Computed values

With HSE06, we obtain for CsKCAs2 (C2/m) ((2+2) SL) a mean nearest-neighbour distance of K of 3.058 Å and a mean nearest-neighbour distance of Cs of 3.338 Å.